r²SCAN+U predicts that GaVO₃ (space group P2₁/m) has a distance to the convex hull of 114 meV per atom and a density of 4.93 g cm⁻³.
HSE06 hybrid DFT predicts that K₃MgBr₅ (space group I4/mcm) has a theoretical VBM–CBM gap of 4.79 eV.
r²SCAN+U gives Rb₂Mn(SO₄)F₃ (space group P2₁/c) a mh* (8° from a) of 3.2 m_e and a m* of holes at 8° from the normal to (001) of 24 m_e.
r2SCAN meta-GGA predicts that La₄Sn (space group Imma) has a La 5d PDOS per atom integrated over occupied states of 2.3, a mean energy of the filled lanthanum 5d states measured from the Fermi level of -1.18 eV, a La 4f PDOS per atom integrated over occupied states of 0.1, a mean energy of the filled lanthanum 4f states measured from the Fermi level of -0.83 eV, a Sn 5s PDOS per atom integrated over occupied states of 1.3 and a mean energy of the filled tin 5s states measured from the Fermi level of -7.17 eV.